Calculated properties

Task: estimate the r²SCAN result for V2SnC MAX phase (space group P63/mmc, hexagonal).
Answer: average volume per atom 13.5 Å³ per atom

Task: estimate the GGA-PBEsol result for La2AlI3 (space group P-3m1) (wavelength: 555, thickness: 200).
Answer: b* (yellowness/blueness) -3, chroma C* 10, flat-surface solar absorptance 70 %, visible light transmittance of a film 200 nm thick 4 %, width of the spectral range with hyperbolic behavior 0.58 eV and reflectivity difference ΔR between polarisations at λ = 555 nm 8 points

Q: What does r2SCAN+rVV10 give for tetragonal Ni2AlTe (001) (space group P4/nmm, tetragonal)?
A: The work function φ is 4.70 eV.

Q: What does vdW-DF3-opt2 give for Na2Al2GeSb (space group P4mm)?
A: The E_form is -0.19 eV per atom.